First-principles data

When conduction electrons in rhombohedral NaTmS<sub>2</sub> (No. 166) is calculated with r2SCAN+SOC, the largest ratio of power factor to scattering time at 300 K is 13 ×10¹⁰ W/(m K² s), the largest ratio of power factor to scattering time at 600 K is 35 ×10¹⁰ W/(m K² s) and the largest ratio of power factor to scattering time at 900 K is 64 ×10¹⁰ W/(m K² s).

We ran r2SCAN meta-GGA on triclinic Cu<sub>4</sub>NiSi<sub>2</sub>S<sub>7</sub> (No. 1) and found that its convex hull distance ΔE<sub>hull</sub> is 4 meV per atom, its energy of cohesion is 4.14 eV atom⁻¹ and its density is 4.05 g/cm^3.